Computed values

## Sc2IrAl (space group P4/mmm), (110) surface, 7.0 Å film
DFT (r2SCAN) results
density of electronic states g(E) within roughly 0.2 eV on either side of the Fermi level: 0.648 states/eV per atom

## Ba3Pd3Cu, (001) surface slab, approximately 15 Å thick, indexed in the ordered unit cell, with Zn on the outermost Pd sites
DFT (PBEsol) results
density of electronic states g(E) within roughly 0.2 eV on either side of the Fermi level: 0.648 states/eV per atom

## MgVRu2 (space group P4/mmm), (110) surface, 6.3 Å film
HISS results
remark: doubtful
density of electronic states g(E) within roughly 0.2 eV on either side of the Fermi level: 0.541 states/eV per atom

## Sr5Sn2, (001) film, about 8 Å thick, with In for the outermost Sn
DFT (LDA) results
density of electronic states g(E) within roughly 0.2 eV on either side of the Fermi level: 0.885 states/eV per atom

## BaNi2SnSb (space group P4/nmm), (100) surface, 4.5 Å film
DFT (r2SCAN) results
density of electronic states g(E) within roughly 0.2 eV on either side of the Fermi level: 0.841 states/eV per atom

## Ca3InGa (space group Cmcm, #63), (001)-oriented surface, 10.5 Å thick
DFT (r2SCAN) results
density of electronic states g(E) within roughly 0.2 eV on either side of the Fermi level: 0.599 states/eV per atom

## TaMoB (space group Cmcm, #63), (001)-oriented surface, 4.7 Å thick
BEEF-vdW results
density of electronic states g(E) within roughly 0.2 eV on either side of the Fermi level: 0.494 states/eV per atom

## TiPt2Ga (space group P6_3/mmc, #194)
WC results
density of electronic states g(E) within roughly 0.2 eV on either side of the Fermi level: 0.539 states/eV per atom

## ZrAg2 (space group I4/mmm, #139)
HSEsol results
density of electronic states g(E) within roughly 0.2 eV on either side of the Fermi level: 0.296 states/eV per atom
mean Fermi speed: 2.924 10⁵ m/s

## TiAgIn (space group C2/m, #12), (100)-oriented surface, 21.4 Å thick
DFT (r2SCAN) results
density of electronic states g(E) within roughly 0.2 eV on either side of the Fermi level: 0.524 states/eV per atom
spin polarisation near the Fermi level: 21.38 %
largest on-site spin moment: 1.247 μB

## Sc2Sb (space group P4/nmm, #129)
DFT (r2SCAN) results
density of electronic states g(E) within roughly 0.2 eV on either side of the Fermi level: 0.850 states/eV per atom

## MgZr2, (10-11) surface slab, ≈14 Å thick, Mg → Ca substitution at the outermost Mg sites
hybrid DFT (HSE06) results
density of electronic states g(E) within roughly 0.2 eV on either side of the Fermi level: 0.742 states/eV per atom